Formula, Functional, Remark, Result
TiB2 (0001) [P6/mmm]/Mg (0001) [P6_3/mmc] junction, r2SCAN+rVV10, -, work of interfacial separation 3.93 J m-2; shortest distance across the interface 2.40 angstrom; work function difference (film minus the substrate) 2.39 eV
RbErO2 (10-14) [R-3m]/PbSe (110) [Fm-3m] junction, r2SCAN+rVV10, -, work of interfacial separation 0.552 J m-2; shortest distance across the interface 2.38 angstrom; dipole-induced potential shift at the interface -2.06 eV
BaTiO3 (11-20) [R3m]/KAuO2 (010) [Pmmm] junction, r2SCAN+rVV10, -, work of interfacial separation 0.375 J m-2; shortest distance across the interface 2.50 angstrom; dipole-induced potential shift at the interface 2.15 eV
RuAl (110) in contact with rock salt-type MgO (110), r2SCAN+rVV10, this method failed a lab check: a work of adhesion's change between two substrates, work of separation (WoS) 2.23 J m-2; adhesion work (no more than twice the surface energy of the metal) 2.23 J m-2; Young contact angle θ_Y 100 deg